DFT results

Formula; Symmetry; System; Method; Electronic contribution to the dielectric constant as entered in AMSET
Cl2SiY2; R-3m; temperature: 600, bands: hse06, carriers: electrons, doping: 20; perturbation theory (r2SCAN); 13.9